Computed values

With transition-state theory on optB88-vdW//r2SCAN+rVV10 (no better than guessing on published processes), we obtain for the initial uptake of bis(cyclopentadienyl)dimethylhafnium after the inhibitor (dimethylamino)trimethylsilane (100 Pa; a full layer wherever it stays) on clean W(110) vs. amorphous SiO2 with 4.1 OH/nm² (10 Pa precursor partial pressure) (remark: r2SCAN+rVV10 missed its lab check on sticking probabilities; first steps on ideal surfaces, not a film's selectivity; one patch of a glass that a learned potential made; the limits are for a further step that takes 1 s or no time; the slab has a lower form; this approach missed its lab check on selectivity; uptake on SiO2 is rough; uptake on W(110) is rough) a lower limit of log10 r_uptake(W(110)) − log10 r_uptake(SiO2) at 250 °C of 4.5 and an upper limit of log10 of the uptake rate on W(110) over that on SiO2 at 250 °C of 6.3.